First-principles data

formula; space group; case; method; remark; result
rhombohedral Sn7C2Si5; R3m; -; BEEF-vdW; -; DOS within ~0.4 eV of EF 0.173 states/eV per atom
monoclinic Ge3Si; P21/m; +1% biaxial strain in the (001) plane; GFN1-xTB (tight binding); without LO-TO splitting; highest phonon wavenumber at q = 0 (without LO–TO splitting) 411 cm-1